Simulation summary

WC run on RhCo₃ (P-6m2), in the unit cell of FeCo₃ finished: net magnetic moment μ = 1.25 μ_B/atom
WC run on Ga₃PO₇ (R3m) finished: computed smallest direct gap = 3.265 eV
HISS run on MnFeNi₄Ga₂ (P4/mmm), +2% [001] uniaxial strain (remark: doubtful: it relaxed to a cell whose proportions differ from the given one's by over 8%) finished: atomic volume = 12.2 A^3/atom
DFT (PBEsol) run on CdAs2 (I4122), -0.8% biaxial strain in the (100) plane (remark: doubtful: the gap is so narrow that the bands may be inverted) finished: directionally averaged hole effective mass (harmonic mean) = 0.170 mₑ [observed: unstrained CdAs2 (tetragonal, I4122): hole mass 0.094 m_e (single crystal, longitudinal, cyclotron resonance)]